Computed values

Crystal & System & Functional & Remark & ¹⁷O QCC (C_Q) [MHz] & η$_{Q}$ \\
\hline
amorphous InGaZnO4 & O atom (bonded to 2 In and 1 Ga at 1.86 to 2.14 Å), defect-free, quenched sample 8 & r2SCAN meta-GGA & such values missed their lab check; a learned potential made the glass & 4.35 & 0.32 \\